DFT results

compound & space group & system & theory & remark & surface energy [J/m2] \\
\hline
Ta₇B₄C₄ & Immm & (001) face & DFT (r2SCAN) & - & 1.67 \\
Sc₃Se₂S₂ & C2/m & (311̄) face & r2SCAN+rVV10 & - & 0.66 \\
AuAgK₂ & Cmcm & (100) face & DFT (r2SCAN) & - & 0.27 \\
In₃Ir₂Li₃ & R3m & (112̄0) face & r2SCAN+rVV10 & - & 1.28 \\
chalcopyrite SnMgSb₂ & - & (211) face & r2SCAN+rVV10 & - & 0.64 \\
Be₂Mo₂Ta & P4/mbm & (001) face & DFT (r2SCAN) & - & 3.74 \\
Sc₂PbTe₄ & C2/m & (100) face & r2SCAN+rVV10 & may be polar & 0.60 \\
HfSe₂S & P2₁/m & (102) face & r2SCAN+rVV10 & - & 0.33 \\
WTaN & P4/nmm & (001) face & r2SCAN+rVV10 & - & 1.86 \\
Co₉Sc₂Th & R3̄m & (011̄5) face & DFT (r2SCAN) & perhaps lowered by a distortion & 1.98 \\
Cs2AgNdBr6 & Fm-3m & (110) surface & r2SCAN+rVV10 & - & 0.26 \\
CoNb₄Si & P4/mcc & (102) face, treated as non-magnetic & DFT (r2SCAN) & - & 2.68 \\
In₃AgZr₄ & I4/mmm & (101) face & DFT (r2SCAN) & - & 1.51 \\
ThTc2Al10 & Cmcm & (001) surface & DFT (r2SCAN) & - & 1.50 \\
1:2 ordered perovskite Nb₂CoBa₃O₉ & - & (112̄1) face & DFT (r2SCAN) & - & 1.07 \\
K2Dy(CO3)(PO4) & P21/m & (012) surface & DFT (r2SCAN) & - & 0.44 \\